First-principles data

r2SCAN+rVV10 shifted to the HSE06 gap predicts that Ba₆TeSe₂S₃ (C2/m, no. 12) has a n_∞ of 2.19, an electronic dielectric constant of 4.79, an index of refraction at 589 nm of 2.33, a birefringence Δn at long wavelengths of 0.004, a birefringence Δn at 589 nm of 0.007 and a photon energy hν at the 1 per micron onset of direct absorption of 2.88 eV.
r2SCAN+rVV10 shifted to the HSE06 gap gives C₉H₁₁N₃O₂ (Cc, no. 9) a n_∞ of 1.79, an electronic dielectric constant of 3.20, an index of refraction at 589 nm of 1.85, a birefringence Δn at long wavelengths of 0.386, a birefringence Δn at 589 nm of 0.450 and a reciprocal dispersive power of 16.
r2SCAN shifted to the HSE06 gap predicts that ScAmO₃ (Pnma, no. 62) has a n_∞ of 2.15, an electronic dielectric constant of 4.60, an index of refraction at 589 nm of 2.24, a birefringence Δn at long wavelengths of 0.073, a birefringence Δn at 589 nm of 0.115 and a reciprocal dispersive power of 11.
r2SCAN shifted to the HSE06 gap predicts that Ca4AcO(BO3)3 (Cm) has a n_∞ of 1.71, an electronic dielectric constant of 2.94, an index of refraction at 589 nm of 1.73, a birefringence Δn at long wavelengths of 0.033, a birefringence Δn at 589 nm of 0.035 and a reciprocal dispersive power of 58.
r2SCAN+rVV10 shifted to the HSE06 gap gives SmDyBr₃ (C2/m, no. 12) a n_∞ of 2.76, an electronic dielectric constant of 7.60, an index of refraction at 589 nm of 2.34, a birefringence Δn at long wavelengths of 0.291, a birefringence Δn at 589 nm of 0.965 and a photon energy hν at the 1 per micron onset of direct absorption of 1.29 eV.
r2SCAN+rVV10 shifted to the HSE06 gap gives C₁₀H₁₀Cl₄I₂N₂O₂U (C2/m, no. 12) a n_∞ of 1.82, an electronic dielectric constant of 3.31, an index of refraction at 589 nm of 1.87, a birefringence Δn at long wavelengths of 0.340, a birefringence Δn at 589 nm of 0.372 and a reciprocal dispersive power of 23.
r2SCAN shifted to the HSE06 gap gives Al₂S₃ (Cc, no. 9) a n_∞ of 2.15, an electronic dielectric constant of 4.61, an index of refraction at 589 nm of 2.22, a birefringence Δn at long wavelengths of 0.023, a birefringence Δn at 589 nm of 0.026 and a reciprocal dispersive power of 23.
r2SCAN shifted to the HSE06 gap predicts that Mg₂ScUN₄ (P2/m, no. 10) has a n_∞ of 2.51, an electronic dielectric constant of 6.30, an index of refraction at 589 nm of 2.64, a birefringence Δn at long wavelengths of 0.268, a birefringence Δn at 589 nm of 0.322 and a photon energy hν at the 1 per micron onset of direct absorption of 2.81 eV.
r2SCAN shifted to the HSE06 gap gives RbTc₂F₁₁ (Ibam, no. 72) a n_∞ of 1.58, an electronic dielectric constant of 2.50, an index of refraction at 589 nm of 1.65, a birefringence Δn at long wavelengths of 0.033, a birefringence Δn at 589 nm of 0.107 and a photon energy hν at the 1 per micron onset of direct absorption of 2.34 eV.
r2SCAN shifted to the HSE06 gap gives K₃Cd₂PdF₉ (P3̄m1, no. 164) a n_∞ of 1.52, an electronic dielectric constant of 2.30, an index of refraction at 589 nm of 1.53, a birefringence Δn at long wavelengths of 0.015, a birefringence Δn at 589 nm of 0.023 and a reciprocal dispersive power of 37.
r2SCAN+rVV10 shifted to the HSE06 gap predicts that ordered Hg₀.₅Cd₀.₅S (Pnma, no. 62) has a n_∞ of 2.73, an electronic dielectric constant of 7.46, an index of refraction at 589 nm of 2.95, a birefringence Δn at long wavelengths of 0.258, a birefringence Δn at 589 nm of 0.422 and a photon energy hν at the 1 per micron onset of direct absorption of 1.38 eV.
r2SCAN+rVV10 shifted to the HSE06 gap gives ZnAs₂O₄ (P2₁/c, no. 14) a n_∞ of 1.95, an electronic dielectric constant of 3.78, an index of refraction at 589 nm of 1.99, a birefringence Δn at long wavelengths of 0.072, a birefringence Δn at 589 nm of 0.079 and a reciprocal dispersive power of 30. As measured, it has a refractive index of 1.88 (leiteite, single crystal, at 589 nm, middle principal value).
r2SCAN shifted to the HSE06 gap gives BaSrSi (Pnma) a n_∞ of 3.85, an electronic dielectric constant of 14.8, an index of refraction at 589 nm of 3.61, a birefringence Δn at long wavelengths of 0.359, a birefringence Δn at 589 nm of 0.911 and a photon energy hν at the 1 per micron onset of direct absorption of 0.37 eV.
r2SCAN shifted to the HSE06 gap+SOC predicts that At₂Br (C2, no. 5) has a n_∞ of 3.16, an electronic dielectric constant of 9.99, an index of refraction at 589 nm of 3.55, a birefringence Δn at long wavelengths of 1.792, a birefringence Δn at 589 nm of 2.382 and a photon energy hν at the 1 per micron onset of direct absorption of 1.19 eV.
r2SCAN shifted to the HSE06 gap predicts that TlBa₂YF₈ (I4̄m2, no. 119) has a n_∞ of 1.60, an electronic dielectric constant of 2.57, an index of refraction at 589 nm of 1.62, a birefringence Δn at long wavelengths of 0.002, a birefringence Δn at 589 nm of 0.004 and a reciprocal dispersive power of 52.
r2SCAN+rVV10 shifted to the HSE06 gap predicts that MgGaAlTe2Se2 (C2) has a n_∞ of 2.53, an electronic dielectric constant of 6.42, an index of refraction at 589 nm of 2.75, a birefringence Δn at long wavelengths of 0.040, a birefringence Δn at 589 nm of 0.064 and a photon energy hν at the 1 per micron onset of direct absorption of 2.80 eV.